formula & case & theory & remark & adsorption-induced change in the spin magnetic moment of the ferromagnetic slab [μB per molecule] \\
\hline
bare Co(0001) & ordered monolayer of the phosphonic acid C4H11O3P (R-PO(OH)2 → RPO3* + H2, R = butyl), 4.76 molecules per nm², 1 per cell & optB88-vdW on rev-vdW-DF2 geometries & not checked against measurements; uncertain by about 0.2 μB & 0.6 \\